At the optB88-vdW level, L12 LuGa3 ([111] axis strained uniaxially by +4.5%) shows a near-Fermi-level density of states (DOS, window half-width ≈ 0.2 eV) of 0.384 states/eV per atom, a ⟨vF⟩ of 7.628 10⁵ m/s, a total energy per atom referenced to zero strain of 11.14 meV per atom and a stress along the uniaxial loading direction (positive for tension) of 3.630 GPa.
According to PBEsol, ScBiO2Te (I4mm) (-1% biaxial strain in the (110) plane) has a calculated Eg (direct) of 1.661 eV.
According to PET-MAD-S 1.6 (machine-learned potential), Zr2NbN3 (Immm, no. 71) (+1.2% biaxial strain parallel to (001)) has a total energy per atom referenced to zero strain of 3.736 meV per atom and an average in-plane stress (tensile positive) of 4.203 GPa.
According to MACE-MPA-0 (machine-learned potential), Ni4TiZrSi4 (Cmmm, no. 65) has a bulk modulus B0 of 171 GPa.
At the PBE level, cubic strontium zirconium trioxide (Pm-3m, no. 221) shows a lattice parameter along the a axis of 4.173 Å, a crystallographic density Dx of 5.185 g/cm³, a mean distance to the closest neighbouring atom of 2.259 Å, a distance from oxygen to the closest atom in its first coordination shell of 2.086 Å and a longest center-to-vertex distance in the O coordination polyhedron of 2.086 Å. Experimentally, it has a = 4.154 Å (cubic perovskite) and a density of 5.48 g/cm³ (cubic, theoretical (X-ray) density).
According to optB88-vdW, ZrN (zirconium(III) nitride) (P63/mmc, no. 194) (-3% biaxial strain parallel to (0001)) (remark: doubtful) has a ⟨vF⟩ of 4.822 10⁵ m/s.
According to PBEsol, WMoN2 (P-3m1, no. 164) ([1-100] axis strained uniaxially by -1.5%) has a strain averaged over the two transverse directions of 0.380 %.
At the PBE level, ScCuMn2S4 (P4/mmm, no. 123) shows a lattice parameter along the a axis of 4.386 Å, a lattice parameter c of 6.708 Å, a crystallographic density Dx of 4.461 g/cm³, a mean distance to the closest neighbouring atom of 2.347 Å, a distance from scandium to the closest atom in its first coordination shell of 2.761 Å and a longest center-to-vertex distance in the Sc coordination polyhedron of 2.761 Å.